DFT results

r2SCAN meta-GGA run on Ti2K2O5 (C2/m, #12), (010) slab, 5.7 Å slab finished: γ_surf = 0.69 J m⁻²
HSE06 hybrid DFT run on In4HgAs4Se (R3m, #160), (11-20) slab, 4.3 Å slab (remark: doubtful: it includes the strain energy of another functional's geometry) finished: γ_surf = 0.33 J m⁻²
HSE03 run on Zr6Hf3N (Cmc21, #36), (010) slab, 8.4 Å slab (remark: doubtful: it includes the strain energy of another functional's geometry) finished: γ_surf = 1.88 J m⁻²
PET-OMat-S (machine-learned potential) run on LaMg3 (P63/mmc, #194), (0001) slab, 5.2 Å slab finished: γ_surf = 0.71 J m⁻²
HISS run on ordered Ta0.8Nb0.2 (I4/m, #87), (001) slab, 8.2 Å slab (remark: doubtful: it includes the strain energy of another functional's geometry) finished: γ_surf = 2.70 J m⁻²
r2SCAN meta-GGA run on Ag4Cu3 (C2/m), (001) surface, 7.5 Å film finished: γ_surf = 1.07 J m⁻²
r2SCAN meta-GGA run on Al2Rh (P-62m, #189), (10-10) slab, 6.1 Å slab finished: γ_surf = 1.81 J m⁻²
BEEF-vdW run on Co2C (Pnnm), (110) surface, 12.2 Å film (remark: doubtful: it includes the strain energy of another functional's geometry) finished: γ_surf = 2.18 J m⁻²
HISS+SOC run on AlBiTe3 (P21/m, #11), (010) slab, 12.4 Å slab (remark: doubtful: it includes the strain energy of another functional's geometry) finished: γ_surf = 0.11 J m⁻²
PET-MAD-S 1.6 (machine-learned potential) run on TiTa2Nb6 (C2/m), (001) surface, 10.0 Å film finished: γ_surf = 2.74 J m⁻²
r2SCAN meta-GGA run on AuLiS2 (C2/m, #12), (100) slab, 6.7 Å slab finished: γ_surf = 0.22 J m⁻²
optB88-vdW run on ScBaAs (P4/nmm, #129), (101) slab, 11.9 Å slab (remark: doubtful: it includes the strain energy of another functional's geometry) finished: γ_surf = 0.86 J m⁻²
HSE03 run on Bi2CaO4 (C2/m, #12), (001) slab, 6.1 Å slab (remark: doubtful: it includes the strain energy of another functional's geometry) finished: γ_surf = 0.19 J m⁻²
MACE-MPA-0 (machine-learned potential) run on Sr3Pd2Ge4 (C2/m), (001) surface, 17.5 Å film finished: γ_surf = 0.70 J m⁻²
HISS run on CuAgF6 (R-3, #148), (11-20) slab, 5.2 Å slab (remark: doubtful: it includes the strain energy of another functional's geometry) finished: γ_surf = 0.46 J m⁻²
r2SCAN+SOC run on AuSbS2 (P-1, #2), (001) slab, 11.9 Å slab (remark: doubtful: it includes the strain energy of another functional's geometry) finished: γ_surf = 0.20 J m⁻²